{"formula": "Sc4Ti9C11", "sg": "C2/m", "xc": "r2SCAN", "incompressibility [GPa]": 183}